Task: estimate the r²SCAN+rVV10 result for the Ir/o-HfO2/Ir stack in short circuit ((001)-oriented Pca2_1 film, (110)-oriented metal) (8 cation planes thick, fcc Ir strained to fit the film, abrupt single-domain model, polarization counted from cubic fluorite, polarized from bottom to top, with one O moved from the film's outermost layer into the electrode at the bottom interface, one per 79 Å², neutral cell) (remark: not checked against measurements).
Answer: electron donation from the defect to the bottom electrode (BE) atoms by Bader partitioning 0.07, defect-to-top-electrode electron transfer (Bader, electrode atoms only) -0.05, Bader charge of the displaced O -0.86 e and depth of the moved O beyond the electrode's first metal plane 2.46 Å

Q: What does r²SCAN give for defect complex of C_O and H near the interface of amorphous Al2O3 on amorphous InGaZnO4 (d_int = 0.1 Å (in a-InGaZnO4, from interface #2)) (remark: one site in one model; the passivant doesn't stay bonded at the defect; this method missed its lab check)?
A: The bond length O-H (q = +7) is 0.981 Å, the ω_e of the O-H stretch, charge state +7 is 3401 cm^-1, the anharmonic O–H stretching frequency, charge state +7 is 3118 cm^-1, the harmonic ω(O-D) at charge state +7 is 2476 cm^-1 and the anharmonic O-D stretch wavenumber at charge state +7 is 2327 cm^-1.